First-principles data

SbAsTe3 (space group Pnma) / PBEsol+D3 / harmonic average of the effective mass of holes over crystal directions: 0.230 mₑ
SrCuP (space group P63/mmc), Sn(P) defect, substitution level 1/8 / DFT (PBEsol) / density of states within about 0.4 eV of the Fermi energy: 0.190 states/eV per atom
ScNi5Al4 (space group P4/mmm), (110) surface, 4.1 Å thick layer / SG4 / vacuum work function: 4.3 eV
Ag3CuCo2Sn2 (space group R-3m), neutral V(Co) defect, 32-atom supercell, referenced to the pure elements / PET-OMat-S (machine-learned potential) / defect formation enthalpy ΔHf: -0.4 eV
galena (PbS) (space group Fm-3m) / DFT-LDA / calculated occupied-unoccupied gap: 0.021 eV
Y3Pd2Ga3Ge (space group P-62m) / DFT (PBEsol) (remark: without LO-TO splitting) / highest optical phonon frequency at Γ: 197 cm⁻¹
LaCrSe3 (space group Pnma) / DFT (PBEsol) / maximum site-projected spin moment: 2.869 μ_B
WAl5 (space group P6322), Zn substituting for W, 1 in 8 / mBEEF (remark: doubtful: it includes the strain energy of another functional's geometry) / substitutional energy: 2.1 eV
ZnBi2O6 (space group P-31m), neutral Zn(Bi) defect, 27-atom simulation cell / r²SCAN+D3(BJ) / calculated occupied-unoccupied gap: 0.000 eV
BaMgO2 (space group P3121) / r2SCAN meta-GGA / E_form: -2.8 eV per atom
Sc4P3N (space group Pm-3m) / HSE06 hybrid DFT / calculated E_gap: 0.0 eV
Li2CaHfF8 (space group I-4), neutral H(i) defect, 24-atom simulation cell / DD-r²SCANH / calculated widest band gap in the vicinity of the Fermi level: 8.098 eV / calculated occupied-unoccupied gap: 8.098 eV / M_tot per cell: 1 μ_B / maximum site-projected spin moment: 0.741 μ_B